Calculated properties

| compound | space group | theory | work function [eV] |
|---|---|---|---|
| (111)-oriented VNiGe surface | Pnma | r2SCAN | 4.76 |